DFT results

LaAg2Al2 (space group I4/mmm, tetragonal), +3% uniaxial strain along [110], other dimensions held by LDA → density of states within about 0.2 eV of the Fermi level 0.617 states/eV per atom, energy relative to the unstrained cell 6.423 meV/atom, uniaxial stress, positive in tension 3.292 GPa
CaLaNi2As2 (space group P-3m1, trigonal) by PBEsol → density of states within about 0.2 eV of the Fermi level 0.487 states/eV per atom, shear modulus (Hill average) 44.26 GPa, Young's modulus (Hill average) 114.2 GPa, elastic constant C11 180.4 GPa, elastic constant C12 92.27 GPa, elastic constant C13 50.12 GPa